According to r2SCAN+rVV10, a hexagonal cobalt(0001)/PtCoO2(0001) stack has an interfacial work of separation of 5.75 J/m2, a shortest interfacial contact distance of 2.39 Å and a contact potential of -0.0839 eV.
At the r2SCAN+rVV10 with HSE06 band edges level, the calcium hydride chloride (001)/silicon(110) heterojunction, coincidence cell 3 shows a VBO (film − the substrate) of -1.56 eV and a CBO (film − the substrate) of 2.24 eV.
According to r2SCAN+rVV10, FeB-type HfB in #62 has a V/N of 13 Å^3/atom.
According to HSE06 with spin–orbit coupling, a gallium antimonide/Hg0.3125Zn0.125Cd0.375Mg0.1875Se heterostructure, strained to GaSb (110) (remark: this method failed a lab check: barrier for electrons) has a CBO (second layer − the first layer) of -0.780 eV.
At the r2SCAN+rVV10 level, a vanadium nitride (100)/dimolybdenum nitride (001) stack shows an interfacial work of separation of 4.27 J/m2, a shortest interfacial contact distance of 2.02 Å and a contact potential of -0.120 eV.
At the r2SCAN+rVV10 level, a δ-NbN(100)/pentamolybdenum trisilicide (100) stack shows an interfacial work of separation of 2.98 J/m2, a shortest interfacial contact distance of 2.20 Å and a contact potential of -1.08 eV.
At the r2SCAN+rVV10 level, P63/mmc AuSn(10-10) on Im-3m Ta(110), fit 2 shows an interfacial work of separation of 3.08 J/m2, a shortest interfacial contact distance of 2.71 Å and a contact potential of -0.619 eV.
At the r2SCAN with HSE06 band edges level, Ni3Au on amorphous Al2O3 (remark: a learned potential made the glass; doubtful) shows a barrier height Φ_Bp of 3.84 eV.
According to r2SCAN+rVV10 with HSE06 band edges, the tin dioxide (110)/silver indium selenide (101) heterojunction has a VBO (film − the substrate) of -3.14 eV and a CBO (film − the substrate) of -1.17 eV.
At the r2SCAN+rVV10 level, a zirconium trisulfide (001)/rhombohedral alumina(01-12) stack shows an interfacial work of separation of 0.398 J/m2, a shortest interfacial contact distance of 2.90 Å and an interface dipole (ID) of -0.471 eV.
At the r2SCAN+rVV10 with HSE06 band edges level, SnSb2Te4(0001) contacted by TmTl(100), coincidence cell 2 (remark: this method failed a lab check: a barrier's change between two metals on one substrate; 4f levels left out) shows a barrier height Φ_Bn of 0.113 eV and a barrier height Φ_Bp of 0.105 eV.
According to r2SCAN+rVV10 with HSE06 band edges, the bismuth oxyselenide (101)/yttrium oxyfluoride (0001) heterojunction has a VBO (film − the substrate) of 2.87 eV and a CBO (film − the substrate) of -2.84 eV.
According to r2SCAN+rVV10, P42/mnm MgF2(100) on Pnma LaGaO3(100) has an interfacial work of separation of 1.65 J/m2, a shortest interfacial contact distance of 1.95 Å and an interface dipole (ID) of 1.34 eV.
At the r2SCAN+rVV10 level, a molybdenum disilicide (101)/ditungsten boride (211) stack shows an interfacial work of separation of 4.40 J/m2, a shortest interfacial contact distance of 2.02 Å and a contact potential of 0.272 eV.
According to r2SCAN+rVV10, a ScRh3(100)/nickel antimonide (10-10) stack, coincidence cell 4 has an interfacial work of separation of 3.04 J/m2, a shortest interfacial contact distance of 2.46 Å and a contact potential of 0.161 eV.
According to r2SCAN+rVV10, a SrNiF6(11-20)/tungsten diselenide (0001) stack has an interfacial work of separation of 0.394 J/m2, a shortest interfacial contact distance of 2.80 Å and an interface dipole (ID) of 2.42 eV.
According to r2SCAN+rVV10, a VNi3(101)/trigonal praseodymium(III) oxide (0001) stack (remark: this method failed a lab check: work of separation) has an interfacial work of separation of 2.30 J/m2.
According to r2SCAN+rVV10, a tantalum oxynitride (100)/magnesium sulfide (100) stack has an interfacial work of separation of 1.28 J/m2, a shortest interfacial contact distance of 1.97 Å and an interface dipole (ID) of 1.66 eV.
According to r2SCAN+rVV10, the interface between tantalum(110) and rock salt-structured sodium fluoride (110) has an interface spacing of 2.44 Å.
At the r2SCAN+rVV10 level, a sodium azide (01-12)/perovskite calcium stannate (010) stack shows an interfacial work of separation of 0.816 J/m2, a shortest interfacial contact distance of 2.28 Å and an interface dipole (ID) of -1.20 eV.
According to r2SCAN+rVV10, Pm-3m SrTl(100) on Fm-3m VN(100) has an interfacial work of separation of 1.33 J/m2, a shortest interfacial contact distance of 2.54 Å and a contact potential of -1.14 eV.
According to HSE06 with spin–orbit coupling, Al0.8125Ga0.1875As/AlAs0.1875P0.8125 on GaAs(001) has a CBO (second layer − the first layer) of -0.489 eV, a VBO (first layer − the second layer) of 0.376 eV, a theoretical E_g(first layer) of 1.97 eV and a theoretical E_g(second layer) of 1.85 eV.
According to r2SCAN+rVV10, a hexagonal cadmium sulfide (11-20)/Si2CN4(100) stack has an interfacial work of separation of 0.695 J/m2, a shortest interfacial contact distance of 2.15 Å and an interface dipole (ID) of -0.238 eV.
According to r2SCAN+rVV10 with HSE06 band edges, Fm-3m CaS(100) on P4/nmm AgLaOS(001), fit 2 has a VBO (film − the substrate) of -1.00 eV and a CBO (film − the substrate) of 0.00228 eV.
According to r2SCAN+rVV10 with HSE06 band edges, the Rb2PtS2(013)/silicon(110) heterojunction has a VBO (film − the substrate) of -1.08 eV and a CBO (film − the substrate) of 0.213 eV.
At the r2SCAN+rVV10 level, a silver(111)/titanium(0001) stack, coincidence cell 2 shows an interfacial work of separation of 3.07 J/m2, a shortest interfacial contact distance of 2.62 Å and a contact potential of -0.240 eV.
At the r2SCAN+rVV10 with HSE06 band edges level, the boron subarsenide (10-11)/CdZnTe2(112) [zincblende (110)] heterojunction shows a VBO (film − the substrate) of -0.621 eV and a CBO (film − the substrate) of 1.24 eV.
At the r2SCAN+rVV10 level, a Zr2InN(0001)/NdGa2(10-11) stack shows an interfacial work of separation of 3.11 J/m2, a shortest interfacial contact distance of 2.77 Å and a contact potential of 0.642 eV.
At the r2SCAN+rVV10 with HSE06 band edges level, the K2HgO2(001)/tin dioxide (100) heterojunction shows a VBO (film − the substrate) of 2.46 eV and a CBO (film − the substrate) of 2.89 eV.
According to r2SCAN+rVV10, the interface between silver(001) and C-terminated ζ-Fe2N-structured ditungsten carbide (110) has an interfacial work of separation of 1.97 J/m2, a min(W_sep, 2γ_metal) of 1.97 J/m2, a contact angle (CA) of 58.7 ° and an interface spacing of 2.00 Å.
According to r2SCAN+rVV10, a diplatinum silicide (101)/MnPd(110) stack has an interfacial work of separation of 2.93 J/m2, a shortest interfacial contact distance of 2.49 Å and a contact potential of 0.930 eV.
According to r2SCAN+rVV10, P63/mmc Cd(0001) on I41md NbP(101) has an interfacial work of separation of 1.48 J/m2, a shortest interfacial contact distance of 2.64 Å and a contact potential of -0.644 eV.